Computed values

At the hybrid DFT (HSE06) level, EuAl2Cl8 [P2/c] shows a calculated least direct gap of 4.01 eV.